amorphous InGaZnO4 of low density (4.75 g/cm³), O atom (bonded to 2 In and 2 Zn at 2.00 to 2.23 Å), defect-free, quenched sample 6
functional: LAK on r2SCAN geometries
remark: such values missed their lab check; a learned potential made the glass
oxygen-17 quadrupolar coupling C_Q: -2.45 MHz

amorphous In-Zn mixed oxide with a molar In-to-Zn ratio of 1:1, O atom (bonded to 2 In and 2 Zn; 3.08 Å from the defect) at interstitial H (charge +1; as a hydroxyl; nearest metals Zn at 2.4 Å, Zn at 2.6 Å, In at 2.6 Å, In at 2.8 Å and In at 3.0 Å)
functional: HSE06 on r2SCAN geometries
remark: such values missed their lab check; a learned potential made the glass
oxygen-17 quadrupolar coupling C_Q: -2.24 MHz

amorphous Ga2O3, O atom (bonded to 3 Ga at 1.85 to 2.00 Å) (the lower in coupling of 2 such), defect-free, quenched sample 3
functional: LAK on r2SCAN geometries
remark: such values missed their lab check; a learned potential made the glass
oxygen-17 quadrupolar coupling C_Q: 5.23 MHz

amorphous In-Ga-Zn oxide (In:Ga:Zn = 10:1:1), O atom (bonded to 2 In and 1 Ga at 1.85 to 2.18 Å), defect-free, quenched sample 2
functional: LAK on r2SCAN geometries
remark: such values missed their lab check; a learned potential made the glass
oxygen-17 quadrupolar coupling C_Q: 2.44 MHz